DFT results

[DFT-r2SCAN] amorphous Ga-Zn oxide (Ga:Zn = 1:5), O atom (bonded to 1 Ga and 2 Zn; to 2 Ga and 2 Zn without the defect; 2.33 Å from the defect) at an O vacancy holding one H (charge -1; as H on metal; the missing O was bonded to 1 Ga and 3 Zn; nearest metals Ga at 1.6 Å, Zn at 1.7 Å, Zn at 2.1 Å, Zn at 2.2 Å and Zn at 3.0 Å) (remark: not checked against measurements; a learned potential made the glass; it may ionize in a larger cell; metals trap two of the electrons, and in HSE06 such forms are almost never as stable as charge +1; without the cell's charged background, about 0.2 eV higher per unit of positive charge; with the core hole its sign may differ): O 1s binding energy shift in the initial-state approximation, relative to the O mean in the pristine film = -0.18 eV, O 1s binding energy shift without final-state effects, relative to the same atom in the absence of the defect = -0.46 eV
[DD-PBE0 on HSE06 geometries] monoclinic HfO2 [P21/c], Si on Hf's site next to W on Hf's site, charge +1, spin 1/2, about C1 symmetry, nucleus: O with 1 W at 1.91 Å and 2 Hf at 2.23 to 2.28 Å, 1.91 Å from the atom with the most spin: ¹⁷O isotropic hyperfine coupling constant = 1.66 MHz, anisotropic part b of the ¹⁷O hyperfine interaction (A∥ = a_iso + 2b) = -5.33 MHz, ¹⁷O quadrupolar coupling constant C_Q = 2.11 MHz, Voronoi spin population of the atom = 0.024 electrons
[DFT-r2SCAN] diplatinum silicide (Pt2Si) [I4/mmm], in shear on (010) along [100], other stresses relaxed: minimum acoustic wave modulus ρv_min² (3.9% shear strain) = 29.7 GPa
[RPBE on rescaled rev-vdW-DF2 geometries] near-surface diffusion of F away from the bulk in Si/Ti-terminated Ti5Si3(0001), the most weakly bound atom of an adsorbed layer of 10.4 F atoms/nm² (5 per cell), with the others left on the surface, from its most stable site up to 2.15 Å deep to that on the surface (remark: not checked against measurements): overall activation energy (no ZPE) = 2.00 eV
[HSE06 ΔSCF] amorphous HfO2/amorphous InGa3Zn2O8 heterostructure, O atom (bonded to 1 Zn at 1.98 Å and 2 Hf at 1.98 to 2.08 Å; 2.8 Å from the defect's centre; 1.0 Å into the amorphous HfO2 from the interface) at an O vacancy with added 2 F (charge 0; 1.4 Å into the amorphous InGa3Zn2O8 from the interface) in a stack (remark: atoms' shifts narrowly missed their lab check; one small model of the interface; includes a wider rearrangement of the stack): E_B − ⟨E_B⟩ for O 1s (average taken inside the amorphous HfO2 without the defect) = 0.01 eV
[r2SCAN on HSE06 geometries] aluminium nitride (AlN), Ga(Al)-H(i) associate, charge 0, spin 1/2, about Cs symmetry, nucleus: N with 3 Al at 1.88 to 1.92 Å, 1 Ga at 1.95 Å and 1 H at 2.12 Å, 2.12 Å from the atom with the most spin, mean of 2 alike (remark: this charge is never the stable one; in a test radical the isotropic part was over 25% off the all-electron value): isotropic hyperfine parameter A_iso of ¹⁴N = 13.1 MHz, ¹⁴N anisotropic hyperfine constant b (A∥ = a + 2b) = 3.57 MHz
[rev-vdW-DF2] surface Si3H8 splitting into SiH3SiH2 and SiH3, all adsorbed, on Ni/Si-terminated NiSi(111) precovered with 1.7 CH2CHCH2 per nm², 1.16 nm² cell (remark: getting through the layer probably has a higher barrier; the saddle is mainly another motion than the bond's breaking): Si–Si separation in the transition state of the bond undergoing scission = 2.38 Å, magnitude of the imaginary frequency at the transition state in the rigid-slab approximation = 190 cm-1, q_Bader(ads) at the TS = -0.14 e, change in forward activation energy on including zero-point energy = -0.04 eV
[ωB97M-V//ωB97X-D3(BJ)] pre-reaction complex for the gas-phase abstraction reaction Al(C2H5)3 + H → Al(CH3CH)(C2H5)2 + H2, doublet (remark: not checked against measurements): enthalpy relative to the separated reactants at 298 K = -71.6 kJ mol⁻¹
[r2SCAN on HSE06 geometries] rutile titania, H(i)-H(i) associate, charge 0, spin 1, about C1 symmetry, nucleus: Ti with 6 O at 1.99 to 2.04 Å, 7.49 Å from the atom with the most spin (remark: not checked against measurements): nuclear quadrupole coupling constant C_Q of ⁴⁷Ti = 12.9 MHz
[RPBE//rev-vdW-DF2] the reaction SiH4* → SiH3* + H* on Si-terminated tetragonal MoSi2(112) precovered with 4.0 PF3 per nm², 1.24 nm² cell (remark: the surface itself rearranges; the layer rearranges into a lower form than its reference; an adsorbed state may be short-lived; the layer has a lower arrangement that the search missed; counts from the reactant's rearranged layer; the top may be too high, as its layer is in a higher form than the reactant's; the search may have missed a lower arrangement of the layer): activation energy from the adsorbed reactant = 1.04 eV
[DFT-r2SCAN] zinc blende Si0.5Ge0.5, Cu(Si), an ordered alloy, net spin 1 μB at charge 0 and 0 μB at charge -1 (remark: the spin is unsure; such values missed their lab check): Franck–Condon energy E_FC in final charge state 0, from the ground-state geometry of initial charge state -1 = 0.03 eV, Huang–Rhys factor on the q = 0 potential energy surface, starting from the q = -1 structure = 3.7, accepting-mode phonon energy ħΩ for charge state 0, along the 0/-1 configuration coordinate = 9 meV, Franck–Condon energy E_FC in final charge state -1, from the ground-state geometry of initial charge state 0 = 0.04 eV, Huang–Rhys factor on the q = -1 potential energy surface, starting from the q = 0 structure = 3.2, accepting-mode phonon energy ħΩ for charge state -1, along the 0/-1 configuration coordinate = 12 meV
[DFT-r2SCAN] an extra Ag atom in amorphous TiB2, relaxed from the largest voids, mean over sites (remark: this method missed its lab check; a learned potential made the glass; the glass settled further at some sites; other atoms move most in some hops; single hops understate the barrier to diffusion): migration barrier of the lowest-energy single hop, relative to its starting site = 2.77 eV, dissolution energy at the saddle point of the lowest-barrier hop, relative to bulk Ag = 4.14 eV